HSE06 on r2SCAN geometries gives interstitial sodium atom at a 90° Shockley partial dislocation in Si (silicon) in Fd3̄m (Burgers vector 1/6⟨112⟩, line along ⟨110⟩, glide plane (111), core structure: glide set, with the double-period reconstruction, one defect per 15.4 Å of line) (remark: the same calculation in r2SCAN missed its lab check) a binding energy to the dislocation (positive = attractive) at a Fermi level 0.09 eV above the VBM of 1.31 eV and a binding energy to the dislocation (positive = attractive) at a Fermi level 0.97 eV above the VBM of 1.31 eV.

dielectric-dependent r2SCAN hybrid on r2SCAN geometries gives Si-site Sc impurity at the basal 90° Shockley partial dislocation with C core in SiC (silicon carbide) in P6₃mc (4H polytype, Burgers vector 1/3⟨1-100⟩, line along ⟨11-20⟩, glide plane (0001), core structure: glide set, with the double-period reconstruction, one defect per 12.3 Å of line) (remark: the same calculation in r2SCAN missed its lab check in Si) a binding energy to the dislocation in charge state -1 (positive = attractive) of 1.25 eV.

DFT-r2SCAN predicts that substitutional Fe on the Ga site at the As core of the Lomer edge dislocation in GaAs (gallium arsenide) in F4̄3m (Burgers vector 1/2⟨110⟩, line along ⟨110⟩, glide plane (001), core structure: 5/7 ring, one defect per 16.0 Å of line) (remark: this method missed its lab check in Si; may be much too strong, as the cell's other dislocations add to the shear; the clean dislocation would itself be charged; includes the potential of a charged line, which depends on the cell; the crystal between the cell's cores is strongly sheared) has a binding energy to the dislocation in charge state -1 (positive = attractive) of 0.77 eV.

DFT-r2SCAN predicts that a vacant Ga site at the perfect screw dislocation of basal type in GaN (gallium nitride) in P6₃mc (Burgers vector 1/3⟨11-20⟩, line along ⟨11-20⟩, core structure: shuffle set, in the middle of a six-membered ring, one defect per 12.7 Å of line) (remark: this method missed its lab check in Si; the core shifts or is rebuilt, so it depends on the defects' spacing) has a binding energy to the dislocation (positive = attractive) at a Fermi level 0.16 eV above the VBM of 4.33 eV and a binding energy to the dislocation (positive = attractive) at a Fermi level 2.15 eV above the VBM of 2.05 eV.